Calculated properties

With r2SCAN, we obtain for IrRh2Sn in I4/mmm (+3.6% uniaxial strain along [001], other dimensions held) a density of states within about 0.2 eV of the Fermi energy of 1.179 states/eV per atom, an average Fermi velocity of 2.271 10⁵ m/s, an E_strain of 20.46 meV per atom and a σ_uniaxial (tensile > 0) of 11.67 GPa. Calculations on ordered HgS0.5Se0.5 in Cm (+2.4% biaxial strain in the (010) plane) with Stillinger-Weber (force field) yield a mean atomic volume of 27.2 Å³ per atom. With GFN1-xTB (tight binding), we obtain for Ge5Si9 in C2 (-0.8% biaxial strain in the (001) plane) (remark: doubtful: the gap is so narrow that the bands may be inverted) an electron effective mass m* of 0.34 m0. With GFN1-xTB (tight binding), we obtain for Si11Sn in P3m1 (-1.5% biaxial strain in the (0001) plane) a mean atomic volume of 22.2 Å³ per atom. Calculations on ReSTe in R3m with PBE+D3(BJ) yield an E_form of -0.10 eV per atom. Calculations on Mg2Cu2SiGeO8 in Imm2 (+1.2% biaxial strain in the (100) plane) with MACE-MPA-0 (machine-learned potential) yield a mean atomic volume of 10.4 Å³ per atom. With WC, we obtain for In3N2Sb in I-4m2 a mean atomic volume of 21.2 Å³ per atom. Calculations on cubic H2La (started as fluorite) with PBEsol+SOC yield a density of states within about 0.2 eV of the Fermi energy of 0.319 states/eV per atom and an average Fermi velocity of 5.067 10⁵ m/s. Calculations on Ni3Ru in R-3m with PET-OMat-S (machine-learned potential) yield a minimum optical phonon frequency ω_min at the Γ point (imaginary modes negative) of 100.1 cm⁻¹. With r2SCAN, we obtain for a 2D sheet of BrGeI (+0.5% biaxial strain in its plane) an E_strain of 0.241 meV per atom and an average in-plane stress σ2D (+ tensile, − compressive) of 0.168 N/m. With PBEsol, we obtain for Al2CoPt in Fm-3m a density of states within about 0.2 eV of the Fermi energy of 0.432 states/eV per atom, an average Fermi velocity of 4.985 10⁵ m/s, a spin polarization near EF of -15.71 % and a highest spin moment of any atom of 0.850 Bohr magnetons. Calculations on ScB6N7 in Fmm2 with PBE+D3(BJ) yield a hole conductivity effective mass (directional harmonic mean) of 1.077 m0. With PBEsol, we obtain for hcp Ni in P63/mmc a structural energy difference ΔE relative to the fcc phase of 27.92 meV per atom, a νH of 0.329, an isotropic aggregate VP of 6.047 km/s, a transverse acoustic velocity vT in polycrystalline form of 3.053 km/s and a θD from the mean sound velocity of 466.8 K. When Ni (Fm-3m) is measured, the longitudinal speed of sound is 5.6 km/s (approximate) and the transverse speed of sound is 3000 m/s (298 K). When Ni (phase not stated) is measured, the Poisson's ratio is 0.31 (298 K, typical handbook value, wrought metal) and the Debye temperature is 459 K (10 to 26 K, calorimetric, low-temperature limit). With PBE+D3(BJ), we obtain for Mg2O6SiSn in R3 (+2.4% uniaxial strain along [0001]) a mean atomic volume of 10.2 Å³ per atom. Calculations on Th2S3-type O3Ti2 in Pnma (+2% biaxial strain in the (001) plane) with SevenNet-0 (machine-learned potential) yield an E_strain of 6.794 meV per atom and an average in-plane normal stress (+ tensile, − compressive) of 5.708 GPa. Calculations on SnPbSi in C2/m with LDA (remark: doubtful: it includes the strain energy of another functional's geometry) yield an E_form of 0.25 eV per atom. Calculations on BaCuTeF in P4/nmm with PET-MAD-S 1.6 (machine-learned potential) (remark: without LO-TO splitting) yield a highest optical phonon frequency at Γ of 242 cm⁻¹. With r2SCAN, we obtain for Al4As2PSb in Pmm2 (+1% biaxial strain in the (001) plane) a mean atomic volume of 24.0 Å³ per atom. With PBEsol, we obtain for γ-TiAl in P4/mmm (at 3 GPa) a density of states within about 0.2 eV of the Fermi energy of 0.895 states/eV per atom and an average Fermi velocity of 3.718 10⁵ m/s. With PBE, we obtain for AlO4Sb in P3221 an E_form of -1.84 eV per atom. Calculations on ordered Sn0.2Si0.8C in R3m with PBE yield a mean atomic volume of 11.6 Å³ per atom. Calculations on AsBr2KSr2 in P-6m2 with GW (G₀W₀@LDA) yield a calculated band gap Eg of 0.98 eV. Calculations on Pb4Sn3Se7 in R-3m with MACE-MPA-0 (machine-learned potential) yield a polycrystalline shear modulus in the Voigt-Reuss-Hill approximation of 20.85 GPa, a Young's modulus E in the Hill approximation of 54.16 GPa, an elastic constant C11 of 72.06 GPa, an elastic constant C12 of 26.64 GPa, an elastic constant C13 of 36.62 GPa and an elastic constant C33 of 60.16 GPa. With r2SCAN, we obtain for N5Nb2TaZr2 in Imm2 (+1% uniaxial strain along [100]) a longest N bond length in the first coordination shell of 2.307 Å and an average lateral strain of -0.344 %. Calculations on COSrZr in P3m1 with MACE-MPA-0 (machine-learned potential) yield an E_form of -1.49 eV per atom. With PBE, we obtain for a 2D sheet of Ga6SSe2Te3 (+6% uniaxial strain along a shortest lattice vector) (remark: doubtful) an ionisation energy of 5.60 eV. Calculations on ordered Al0.75In0.25N in I4/mmm with PET-OMAD-S (machine-learned potential) yield a mean atomic volume of 9.5 Å³ per atom. With MACE-MPA-0 (machine-learned potential), we obtain for ordered W0.5Mo0.5N in P-3m1 (-1% biaxial strain in the (0001) plane) a mean atomic volume of 9.8 Å³ per atom. Calculations on CoFe7 in Im-3m with WC yield a magnetization M of 2.26 μB/atom. Calculations on Nb3Pt4Si4W in Pm with PBEsol yield a ⟨d⟩ from the Pt site to its 4 NNs of 2.424 Å. Calculations on Ba2MnHgS4 in P4/mmm with PBE yield a magnetization M of 0.53 μB/atom. Calculations on RuB4 in Pnnm with PBE yield a unit-cell parameter a of 4.756 Å, a b-axis lattice constant of 5.540 Å, a lattice constant c of 3.130 Å, a theoretical density of 5.811 g/cm³, an average nearest-neighbor distance of 1.803 Å and a minimum first-shell coordination distance d_min of B of 1.727 Å.